Task: estimate the r2SCAN meta-GGA result for Al2RuMn [Fm-3m, #225].
Answer: magnetic moment per atom 0.8 μ_B/atom

Task: estimate the r2SCAN meta-GGA result for Zr3Hf2N [P6_3/mmc, #194].
Answer: magnetic moment per atom 0.0 μ_B/atom

Q: What does r2SCAN+rVV10 give for C5H2NCl5 [P1, #1]?
A: The magnetic moment per atom is 0.0 μ_B/atom.

Q: What does HSE06+D3 give for CsLa2I5 [Cmcm]?
A: The magnetic moment per atom is 0.0 μ_B/atom.

Task: estimate the HSE06 hybrid DFT result for LaYAl2O6 [R32].
Answer: magnetic moment per atom 0.0 μ_B/atom

Q: What does r2SCAN meta-GGA give for RbCr5Te8 [C2/m]?
A: The magnetic moment per atom is 1.1 μ_B/atom.

Task: estimate the r2SCAN meta-GGA result for CaI2O8 [P-1, #2].
Answer: magnetic moment per atom 0.0 μ_B/atom

Q: What does r2SCAN+D4 give for (C2H4O)(Br2) [P-1, #2]?
A: The magnetic moment per atom is 0.0 μ_B/atom.

Q: What does vdW-DF3-opt2 give for ErCl3 (erbium chloride) [Cmcm, #63] (remark: 4f moments left out)?
A: The magnetic moment per atom is 0.0 μ_B/atom.

Task: estimate the r2SCAN meta-GGA result for Bi3Sr2 [I4/mmm, #139].
Answer: magnetic moment per atom 0.0 μ_B/atom

Task: estimate the DFT (PBE) result for Ta2LiB6 [P6/mmm, #191].
Answer: magnetic moment per atom 0.0 μ_B/atom

Q: What does DFT (PBE) give for Mn3Cu4O8 [C2/m, #12]?
A: The magnetic moment per atom is 0.0 μ_B/atom.

Q: What does r2SCAN meta-GGA give for AlNi16Co6Y6 [Fm-3m, #225]?
A: The magnetic moment per atom is 0.5 μ_B/atom.

Q: What does r2SCAN+rVV10 give for SnPt2S6 [P-31m, #162]?
A: The magnetic moment per atom is 0.0 μ_B/atom.

Q: What does HSE06 hybrid DFT give for Ba2CdWO6 [I4/m]?
A: The magnetic moment per atom is 0.0 μ_B/atom.

Task: estimate the r2SCAN meta-GGA result for Pt4Co12C [Im-3m, #229].
Answer: magnetic moment per atom 1.3 μ_B/atom

Task: estimate the r2SCAN meta-GGA result for shandite-type Sn2Ni3S2 [R-3m, #166].
Answer: magnetic moment per atom 0.0 μ_B/atom

Task: estimate the r2SCAN meta-GGA result for Cr5Fe3O12 [R3, #146].
Answer: magnetic moment per atom 0.2 μ_B/atom

Task: estimate the r2SCAN meta-GGA result for Hf2BiNaO6 [C2/m, #12].
Answer: magnetic moment per atom 0.0 μ_B/atom

Task: estimate the r2SCAN meta-GGA result for Mo3Li2Na5O10 [C2/m, #12] (remark: the magnetic order is undecided).
Answer: magnetic moment per atom 0.0 μ_B/atom

Task: estimate the r2SCAN+rVV10 result for Pb2Rb2S3 [C2/c, #15].
Answer: magnetic moment per atom 0.0 μ_B/atom

Task: estimate the r2SCAN+U+rVV10 result for TiFeF8 [C2/m, #12].
Answer: magnetic moment per atom 0.0 μ_B/atom

Q: What does r2SCAN+U give for WFeBa2O6 [P4mm, #99]?
A: The magnetic moment per atom is 0.0 μ_B/atom.

Q: What does r2SCAN+rVV10 give for LiBF4 (lithium tetrafluoroborate) [R-3, #148]?
A: The magnetic moment per atom is 0.0 μ_B/atom.

Task: estimate the r2SCAN meta-GGA result for NbTi2La2RbO10 [P4mm, #99].
Answer: magnetic moment per atom 0.0 μ_B/atom

Task: estimate the r2SCAN+U result for FeMnLiF6 [P312, #149].
Answer: magnetic moment per atom 0.0 μ_B/atom

Task: estimate the r2SCAN+U result for FeLiSi2O6 clinopyroxene [P2_1/c, #14].
Answer: magnetic moment per atom 0.0 μ_B/atom

Q: What does r2SCAN meta-GGA give for FeYC [I4/mmm, #139]?
A: The magnetic moment per atom is 0.0 μ_B/atom.

Task: estimate the r2SCAN+rVV10 result for RbZnP [P63/mmc].
Answer: magnetic moment per atom 0.0 μ_B/atom

Task: estimate the r2SCAN meta-GGA result for Co3NaO6 [Cmcm, #63].
Answer: magnetic moment per atom 0.0 μ_B/atom

Task: estimate the r2SCAN meta-GGA result for Li2BaCdAs2 [P3m1].
Answer: magnetic moment per atom 0.0 μ_B/atom

Q: What does DFT (PBE) give for Co2FeSi2 [I4/mmm, #139]?
A: The magnetic moment per atom is 0.0 μ_B/atom.